compound & symmetry & theory & result \\
\hline
RbSnSe2S & P-1 & r2SCAN+rVV10 & mean Rb Bader volume 29.2 Å3; mean Sn Bader volume 17.9 Å3; mean Se Bader volume 35.5 Å3; mean S Bader volume 32.2 Å3 \\
VTiAs$_2$ & P$\bar{3}$m1 & r2SCAN meta-GGA & mean Ti Bader volume 10.2 Å3; mean V Bader volume 11.1 Å3; mean As Bader volume 23.9 Å3 \\
CuAuSeS3 & P21/m & r2SCAN meta-GGA & mean Cu Bader volume 14.1 Å3; mean Au Bader volume 20.9 Å3; mean Se Bader volume 24.5 Å3; mean S Bader volume 21.3 Å3 \\
Sr2IBrF2 & P4mm & r2SCAN+rVV10 & mean Sr Bader volume 17.6 Å3; mean I Bader volume 44.7 Å3; mean Br Bader volume 35.6 Å3; mean F Bader volume 13.8 Å3 \\
AuNi$_4$Nb & F$\bar{4}$3m & r2SCAN meta-GGA & mean Nb Bader volume 12.8 Å3; mean Ni Bader volume 11.0 Å3; mean Au Bader volume 17.9 Å3 \\
Zn$_4$Ca$_3$Sr$_2$ & P2$_1$/c & r2SCAN meta-GGA & mean Sr Bader volume 24.3 Å3; mean Ca Bader volume 17.7 Å3; mean Zn Bader volume 42.6 Å3 \\
thallium aluminum molybdate & P$\bar{3}$m1 & r2SCAN meta-GGA & mean Tl Bader volume 28.0 Å3; mean Al Bader volume 3.2 Å3; mean Mo Bader volume 11.4 Å3; mean O Bader volume 17.1 Å3 \\
Ga$_6$Ag & P4/mmm & r2SCAN meta-GGA & mean Ag Bader volume 18.3 Å3; mean Ga Bader volume 18.1 Å3 \\
BiGaAg$_2$ & R$\bar{3}$m & r2SCAN meta-GGA & mean Ag Bader volume 20.1 Å3; mean Ga Bader volume 17.4 Å3; mean Bi Bader volume 29.1 Å3 \\
C$_7$H$_6$BNO$_3$ & P2$_1$/c & r2SCAN+rVV10 & mean C Bader volume 10.6 Å3; mean H Bader volume 4.7 Å3; mean B Bader volume 2.1 Å3; mean O Bader volume 16.8 Å3; mean N Bader volume 12.3 Å3 \\
PdNi$_2$Sb & Pmmn & r2SCAN meta-GGA & mean Ni Bader volume 11.3 Å3; mean Pd Bader volume 15.5 Å3; mean Sb Bader volume 17.1 Å3 \\
Ru$_3$Ti$_2$Zr & P4/mmm & r2SCAN meta-GGA & mean Zr Bader volume 12.6 Å3; mean Ti Bader volume 9.3 Å3; mean Ru Bader volume 20.3 Å3 \\
PaY$_2$Li$_2$S$_6$ & C2/m & r2SCAN meta-GGA & mean Li Bader volume 4.0 Å3; mean Y Bader volume 14.4 Å3; mean Pa Bader volume 19.9 Å3; mean S Bader volume 32.5 Å3 \\
In$_4$PtBa & Pmma & r2SCAN meta-GGA & mean Ba Bader volume 28.9 Å3; mean Pt Bader volume 25.9 Å3; mean In Bader volume 26.0 Å3 \\
Zn$_2$Rh$_2$CoFeTa$_2$ & P$\bar{4}$m2 & r2SCAN meta-GGA & mean Ta Bader volume 13.4 Å3; mean Fe Bader volume 12.7 Å3; mean Co Bader volume 12.9 Å3; mean Rh Bader volume 17.7 Å3; mean Zn Bader volume 11.5 Å3 \\
Tb6IrI10 & P-1 & r2SCAN+rVV10 & mean Tb Bader volume 18.6 Å3; mean Ir Bader volume 37.6 Å3; mean I Bader volume 47.4 Å3 \\
BaNaBSe$_3$ & C2/m & r2SCAN+rVV10 & mean Na Bader volume 9.1 Å3; mean Ba Bader volume 28.6 Å3; mean B Bader volume 8.0 Å3; mean Se Bader volume 36.5 Å3 \\
NpK$_3$O$_2$F$_5$ & I4$_1$/amd & r2SCAN+U & mean K Bader volume 19.9 Å3; mean Np Bader volume 13.6 Å3; mean O Bader volume 18.9 Å3; mean F Bader volume 15.6 Å3 \\
Ba$_4$O$_3$ & R$\bar{3}$m & r2SCAN+rVV10 & mean Ba Bader volume 31.4 Å3; mean O Bader volume 16.7 Å3 \\
Al$_4$LaBa & F$\bar{4}$3m & r2SCAN meta-GGA & mean Ba Bader volume 25.2 Å3; mean La Bader volume 24.6 Å3; mean Al Bader volume 23.1 Å3 \\
C$_{22}$H$_{30}$MnN$_{12}$O$_8$ & P$\bar{1}$ & r2SCAN+rVV10 & mean Mn Bader volume 10.2 Å3; mean C Bader volume 8.8 Å3; mean O Bader volume 18.0 Å3; mean N Bader volume 12.8 Å3; mean H Bader volume 5.1 Å3 \\
CoNi2Sb6 & P-31m & r2SCAN meta-GGA & mean Co Bader volume 14.0 Å3; mean Ni Bader volume 13.7 Å3; mean Sb Bader volume 24.3 Å3 \\
Pd$_3$RhLa$_2$Sb$_4$ & P$\bar{4}$m2 & r2SCAN meta-GGA & mean La Bader volume 23.3 Å3; mean Rh Bader volume 21.4 Å3; mean Pd Bader volume 21.1 Å3; mean Sb Bader volume 24.0 Å3 \\
Ag8Si & I4/mmm & r2SCAN meta-GGA & mean Ag Bader volume 17.0 Å3; mean Si Bader volume 16.9 Å3 \\
Zr5C3N2 & R-3m & r2SCAN meta-GGA & mean Zr Bader volume 11.4 Å3; mean C Bader volume 14.3 Å3; mean N Bader volume 13.3 Å3 \\
Ga$_3$FeMn$_2$ & Cmce & r2SCAN meta-GGA & mean Mn Bader volume 12.3 Å3; mean Fe Bader volume 12.8 Å3; mean Ga Bader volume 14.9 Å3 \\
InAuMg$_2$Ba & I4mm & r2SCAN meta-GGA & mean Ba Bader volume 29.1 Å3; mean Mg Bader volume 9.7 Å3; mean Au Bader volume 44.2 Å3; mean In Bader volume 45.4 Å3 \\
RuPuSi & Pnma & r2SCAN meta-GGA & mean Pu Bader volume 19.3 Å3; mean Ru Bader volume 18.9 Å3; mean Si Bader volume 15.1 Å3 \\
BiSn$_3$ & P4/mmm & r2SCAN+rVV10 & mean Sn Bader volume 28.7 Å3; mean Bi Bader volume 32.1 Å3 \\
WIn$_2$O$_6$ & P4$_2$/mnm & r2SCAN meta-GGA & mean In Bader volume 11.5 Å3; mean W Bader volume 8.6 Å3; mean O Bader volume 13.2 Å3 \\
Bi$_2$In$_2$PtSe$_2$ & C2/m & r2SCAN+rVV10 & mean Pt Bader volume 25.2 Å3; mean In Bader volume 20.8 Å3; mean Bi Bader volume 30.0 Å3; mean Se Bader volume 29.3 Å3 \\
WHoC$_2$ & Pnma & r2SCAN meta-GGA & mean Ho Bader volume 13.3 Å3; mean W Bader volume 12.8 Å3; mean C Bader volume 12.6 Å3 \\